First-principles data

HSE06 on r2SCAN geometries predicts that an In atom (neighbours O at 2.10, 2.14, 2.16, 2.21, 2.32 and 2.33 Å; nearest metal In at 3.09 Å; 4.49 Å from the defect) at an O vacancy holding two H (charge +1; as two H on metals; the missing O was bonded to 2 In and 2 Zn; nearest metals In at 2.0 Å, In at 2.2 Å, Zn at 2.2 Å, Zn at 2.3 Å and Ga at 3.4 Å) in low-density a-InGaZnO$_4$ (ρ = 5.24 g/cm³) (remark: a learned potential made the glass; this method's Ga and In couplings were 30 to 70% too small in two measured radicals; the isotropic part lacks core polarization; this form is never the stable one in HSE06) has an isotropic ¹¹⁵In hyperfine coupling of -53.7 MHz, a principal ¹¹⁵In hyperfine value (smallest in size) of -46.1 MHz, a principal ¹¹⁵In hyperfine value (middle in size) of -56.9 MHz and a principal ¹¹⁵In hyperfine value (largest in size) of -58.1 MHz.